First-principles data

Compound, Case, Method, Remark, Quadrupole coupling C_Q of ⁶⁷Zn [MHz]
amorphous In-Zn mixed oxide with a molar In-to-Zn ratio of 1:3, "Zn atom (bonded to 4 O; 2.16 Å from the defect) at an O vacancy holding one H (charge +1; as H on metal; the missing O was bonded to 1 In and 3 Zn; nearest metals In at 1.8 Å, Zn at 2.1 Å, Zn at 2.2 Å, Zn at 2.2 Å and In at 3.3 Å)", LAK on r2SCAN geometries, such values missed their lab check; a learned potential made the glass, 14.0
amorphous In-Zn mixed oxide with a molar In-to-Zn ratio of 1:5, "Zn atom (bonded to 4 O; 3.83 Å from the defect) at an O vacancy (charge 0; the missing O was bonded to 4 Zn; nearest metals Zn at 1.6 Å, Zn at 1.8 Å, Zn at 1.8 Å, Zn at 2.2 Å and Zn at 2.7 Å)", HSE06 on r2SCAN geometries, such values missed their lab check; a learned potential made the glass; it may ionize in a larger cell, 16.4
amorphous In-Zn oxide (In:Zn = 1:2), "Zn atom (bonded to 4 O at 1.96 to 2.07 Å), defect-free, quenched sample 7", r2SCAN with semicore states, such values missed their lab check; a learned potential made the glass, 44.4
amorphous Ga-Zn mixed oxide with a molar Ga-to-Zn ratio of 1:1, "Zn atom (bonded to 5 O at 1.90 to 2.40 Å), sample 5, generated by quenching, no defect introduced", r2SCAN with semicore states, such values missed their lab check; a learned potential made the glass, 27.9